formula	system	method	remark	D_0 [eV]
Br atom loss from gaseous IrO2Br2 to form IrO2Br	-	PBE0-D3(BJ)//ωB97X-D3(BJ)	not checked against measurements	1.10
gas-phase dissociation Rh(acac)(C2H4)2 → Rh(C2H4)2 + acac	acac: acetylacetonato	B2GP-PLYP-D3(BJ)//ωB97X-D3(BJ)	not checked against measurements	3.96
the gas-phase dissociation [CuI]2 → CuI + CuI	-	PBE0-D3(BJ)//ωB97X-D3(BJ)	not checked against measurements	2.39
H atom loss from gaseous IrHCl2 to form IrCl2	-	ωB97M-V//ωB97X-D3(BJ)	not checked against measurements	2.61